Calculated properties

Q: What does r2SCAN+rVV10 on rev-vdW-DF2 geometries give for an ordered monolayer of the carboxylic acid C13H10O2 (R-COOH → RCOO* + ½ H2, R = biphenyl-4-yl) on bare (100)-oriented TiN surface (remark: not checked against measurements; a small difference, which magnifies errors)?
A: The incremental reaction energy per added molecule (3.20 → 3.74 nm⁻², negative if exothermic) is -3.4 eV and the incremental reaction energy per added molecule (3.74 → 4.48 nm⁻², negative if exothermic) is -3.9 eV.

Task: estimate the BEEF-vdW on rev-vdW-DF2 geometries result for an ordered monolayer of the alcohol C8H18O (R-OH → RO* + H*, R = octyl, H* on a surface anion) on clean alpha-Al2O3 (0001) (remark: not checked against measurements; a small difference, which magnifies errors; at one density or more, protons moved, so the layer isn't quite the equation's product; at one density or more, a surface atom has sunk, which raises the work function, and another form may be as low).
Answer: incremental reaction energy per added molecule (2.56 → 3.41 nm⁻², negative if exothermic) -1.8 eV and incremental reaction energy per added molecule (3.41 → 5.11 nm⁻², negative if exothermic) -2.3 eV

Task: estimate the rev-vdW-DF2 result for an ordered monolayer of the sulfonic acid C12H26O3S (R-SO3H → RSO3* + H*, R = dodecyl, H* on a surface anion) on bare (001)-oriented monoclinic HfO2 surface (remark: not checked against measurements; a small difference, which magnifies errors; at one density or more, includes a rearrangement of the surface).
Answer: incremental reaction energy per added molecule (2.53 → 3.79 nm⁻², negative if exothermic) -3.7 eV

Q: What does optB88-vdW on rev-vdW-DF2 geometries give for an ordered monolayer of the carboxylic acid C13H23F3O2 (R-COOH → RCOO* + ½ H2, R = 12,12,12-trifluorododecyl) on bare Ru(0001) surface (remark: not checked against measurements; a small difference, which magnifies errors)?
A: The incremental reaction energy per added molecule (3.17 → 3.97 nm⁻², negative if exothermic) is -3.2 eV and the incremental reaction energy per added molecule (3.97 → 4.54 nm⁻², negative if exothermic) is -3.3 eV.